Within harmonic transition-state theory on optB88-vdW//rev-vdW-DF2, the reaction Al(acac)Cl2* → AlCl2* + acac* on Al-terminated NiAl(100) (acac: acetylacetonate) (remark: the same calculation in rev-vdW-DF2 missed its lab check on barriers; an adsorbate has partly split; DFT didn't follow the whole path) is found to have a log10 kf(200 °C) in s⁻¹ of 4.2, a log10 kf(300 °C) in s⁻¹ of 5.8 and a log10 kf(400 °C) in s⁻¹ of 7.0.

the dissociation of adsorbed (CH3)3CNH2 into adsorbed CH3C(CH2)(CH3)NH2 and H on N(CH3)2-precovered Mo(110) (3.6 N(CH3)2 per nm²) (1.12 nm² surface supercell) was studied in harmonic transition-state theory on r²SCAN+rVV10//rev-vdW-DF2 (remark: the same calculation in rev-vdW-DF2 missed its lab check on clean surfaces' barriers; the layer rearranges into a higher form than its reference, and a lower one may exist; may be too fast, as any rise to the separated fragments isn't counted), where its log10 kf(200 °C) in s⁻¹ equals 5.3, its log10 kf(300 °C) in s⁻¹ equals 6.6, its log10 kf(400 °C) in s⁻¹ equals 7.4 and its log10 of the reactive sticking probability at 300 °C, assuming no blocking by the layer equals -9.1.

the reaction CH2NCH* → CH2* + HCN* on Al-terminated Ni2Al3(10-11) was studied in harmonic transition-state theory on optB88-vdW//rev-vdW-DF2 (remark: the same calculation in rev-vdW-DF2 missed its lab check on barriers), where its log10 kf(200 °C) in s⁻¹ equals 3.9, its log10 kf(300 °C) in s⁻¹ equals 5.6, its log10 kf(400 °C) in s⁻¹ equals 6.7 and its log10 kb (s⁻¹ per site, unit coverages) at 300 °C equals -3.4.

the reaction Ru(Me-amd)2(CO)2* → Ru(Me-amd)2(CO)* + CO* on Ru(0001) (Me-amd: N,N'-dimethylacetamidinate) was studied in harmonic transition-state theory on RPBE//rev-vdW-DF2 (remark: the barrier may be far too high, as the path may not begin at the reactant's lowest pose), where its log10 kf(200 °C) in s⁻¹ equals 9.1, its log10 kf(300 °C) in s⁻¹ equals 9.7, its log10 kf(400 °C) in s⁻¹ equals 10.1, its log10 kb (s⁻¹ per site, unit coverages) at 300 °C equals 6.9 and its log10 of the probability of reaction per surface impingement from the gas at 300 °C equals -8.3.

Within harmonic transition-state theory on r²SCAN+rVV10//rev-vdW-DF2, the reaction Ni(CH2CHCH2)(Cp)* → Ni(Cp)* + CH2CHCH2* on Ni/Si-terminated NiSi(010) (axes b < a < c) (remark: the same calculation in rev-vdW-DF2 missed its lab check on barriers) is found to have a log10 kf(200 °C) in s⁻¹ of 12.2, a log10 kf(300 °C) in s⁻¹ of 12.3, a log10 kf(400 °C) in s⁻¹ of 12.3, a log10 kb (s⁻¹ per site, unit coverages) at 300 °C of -2.6 and a log10 of the probability of reaction per surface impingement from the gas at 300 °C of 0.0.

H loss from cyclo[CCHCH2CHCCHCH2CH]* to the surface, giving cyclo[CCCH2CHCCHCH2CH]* + H*, on Pt(111) was studied in harmonic transition-state theory on optB88-vdW//rev-vdW-DF2 (remark: the same calculation in rev-vdW-DF2 missed its lab check on barriers), where its log10 kf(200 °C) in s⁻¹ equals 2.4, its log10 kf(300 °C) in s⁻¹ equals 4.4, its log10 kf(400 °C) in s⁻¹ equals 5.7 and its log10 kb (s⁻¹ per site, unit coverages) at 300 °C equals 5.7.

Within harmonic transition-state theory on optB88-vdW//rev-vdW-DF2, the reaction RhCp(CO)2* → RhCp(CO)* + CO* on Rh(100) (remark: the same calculation in rev-vdW-DF2 missed its lab check on barriers; an adsorbate's ring lies on the surface, and has nearly left its metal) is found to have a log10 kf(200 °C) in s⁻¹ of 11.4, a log10 kf(300 °C) in s⁻¹ of 11.7 and a log10 kf(400 °C) in s⁻¹ of 11.9.

the reaction cyclo[CH2CH2CH2CHCHCH]* → chd* + H* on Mo/Si-terminated tetragonal MoSi2(110) (chd: 1,3-cyclohexadiene) was studied in harmonic transition-state theory on rev-vdW-DF2 (remark: this method missed its lab check on barriers), where its log10 kf(200 °C) in s⁻¹ equals 9.1, its log10 kf(300 °C) in s⁻¹ equals 9.7, its log10 kf(400 °C) in s⁻¹ equals 10.2 and its log10 kb (s⁻¹ per site, unit coverages) at 300 °C equals 7.7.

Within harmonic transition-state theory on rev-vdW-DF2, the reaction Ir(hfac)(CO)2* + O* → Ir(CO)2* + CF3C(O)2CHC(CF3)O* on Ir(100) (hfac: hexafluoroacetylacetonate) (remark: this method missed its lab check on barriers; only an estimate, as no saddle converged) is found to have a log10 of the site-normalized forward rate constant in s⁻¹ at unit coverages, 200 °C of -3.8, a log10 of the site-normalized forward rate constant in s⁻¹ at unit coverages, 300 °C of -0.9, a log10 of the site-normalized forward rate constant in s⁻¹ at unit coverages, 400 °C of 1.2 and a log10 kb (s⁻¹ per site, unit coverages) at 300 °C of -1.5.

Within harmonic transition-state theory on r²SCAN+rVV10//rev-vdW-DF2, the reaction Al(CH3CH(CH2)CH3)2(Me-amd)* → Al(CH3CH(CH2)CH3)(Me-amd)* + CH3CH(CH2)CH3* on Al/Cu-terminated η2-CuAl(001) (axes b < c < a) (Me-amd: N,N'-dimethylacetamidinate) (remark: the same calculation in rev-vdW-DF2 missed its lab check on barriers) is found to have a log10 kf(200 °C) in s⁻¹ of 10.4, a log10 kf(300 °C) in s⁻¹ of 11.1, a log10 kf(400 °C) in s⁻¹ of 11.6, a log10 kb (s⁻¹ per site, unit coverages) at 300 °C of 1.4 and a log10 of the probability of reaction per surface impingement from the gas at 300 °C of 0.0.

Within harmonic transition-state theory on RPBE//rev-vdW-DF2, the reaction Co(tmeda)Cl2* → Co(CH3N(CH2)CH2CH2N(CH3)CH3)Cl2* + H* on Si-terminated CoSi2(111) precovered with 6.1 Co per nm² (1.49 nm² cell, tmeda: tetramethylethylenediamine) (remark: an adsorbed state may be short-lived; the barrier may be too high, as the path starts above the reactants' lowest state; may be too fast, as any rise to the separated fragments isn't counted) is found to have a log10 kf(200 °C) in s⁻¹ of -2.7, a log10 kf(300 °C) in s⁻¹ of -0.3 and a log10 kf(400 °C) in s⁻¹ of 1.5.

Within harmonic transition-state theory on RPBE//rev-vdW-DF2, the reaction Al(CH3)2Cl* → Al(CH3)Cl* + CH3* on Al/Ir-terminated IrAl(110) precovered with 2.9 CH2CHCH2 per nm² (1.02 nm² cell) (remark: no saddle, and the path may rise further; may be too fast, as any rise to the separated fragments isn't counted) is found to have a log10 kf(200 °C) in s⁻¹ of 9.0, a log10 kf(300 °C) in s⁻¹ of 9.7, a log10 kf(400 °C) in s⁻¹ of 10.1 and a log10 of the reactive sticking probability at 300 °C, assuming no blocking by the layer of -8.8.

the reaction HCHO* → CH2* + O* on Al/Cu-terminated θ-CuAl2(101) was studied in harmonic transition-state theory on RPBE//rev-vdW-DF2, where its log10 kf(200 °C) in s⁻¹ equals 4.2, its log10 kf(300 °C) in s⁻¹ equals 5.8, its log10 kf(400 °C) in s⁻¹ equals 6.9, its log10 kb (s⁻¹ per site, unit coverages) at 300 °C equals -3.9 and its log10 of the probability of reaction per surface impingement from the gas at 300 °C equals -4.2.

Within harmonic transition-state theory on r²SCAN+rVV10//rev-vdW-DF2, the reaction AlH(CH3)2* → Al(CH3)2* + H* on Al-terminated Al3Ta(110) precovered with 5.7 I per nm² (1.4 nm² cell) (remark: the same calculation in rev-vdW-DF2 missed its lab check on clean surfaces' barriers; an adsorbed state may be short-lived) is found to have a log10 kf(200 °C) in s⁻¹ of 8.4, a log10 kf(300 °C) in s⁻¹ of 9.0, a log10 kf(400 °C) in s⁻¹ of 9.5 and a log10 kb (s⁻¹ per site, unit coverages) at 300 °C of 5.0.

the reaction Si2Cl6* → SiCl2SiCl3* + Cl* on Si-terminated Mo3Si(110) precovered with 3.0 PF3 per nm² (1.35 nm² cell) was studied in harmonic transition-state theory on r²SCAN+rVV10//rev-vdW-DF2 (remark: the same calculation in rev-vdW-DF2 missed its lab check on clean surfaces' barriers; the layer rearranges into a higher form than its reference, and a lower one may exist; may be too fast, as any rise to the separated fragments isn't counted), where its log10 kf(200 °C) in s⁻¹ equals 6.8, its log10 kf(300 °C) in s⁻¹ equals 7.6 and its log10 kf(400 °C) in s⁻¹ equals 8.2.

the reaction AlCpCl2* → AlCpCl* + Cl* on Al-terminated D023-ZrAl3(110) was studied in harmonic transition-state theory on RPBE//rev-vdW-DF2, where its log10 kf(200 °C) in s⁻¹ equals 12.3, its log10 kf(300 °C) in s⁻¹ equals 12.4, its log10 kf(400 °C) in s⁻¹ equals 12.4, its log10 kb (s⁻¹ per site, unit coverages) at 300 °C equals 10.7 and its log10 of the probability of reaction per surface impingement from the gas at 300 °C equals 0.0.